Computed values

| formula | theory | remark | bond strength as the dissociation enthalpy at T = 298 K [kJ mol⁻¹] | reaction Gibbs free energy at 298 K and 1 bar [kJ mol⁻¹] | reaction Gibbs free energy at 500 K and 1 bar [kJ mol⁻¹] | reaction Gibbs free energy at 700 K and 1 bar [kJ mol⁻¹] |
|---|---|---|---|---|---|---|
| the gas-phase reaction MoF5(SH) → MoF5 + SH | ωB97M-V//PBE0-D3(BJ) | not checked against measurements | 105.7 | 55 | 21 | -12 |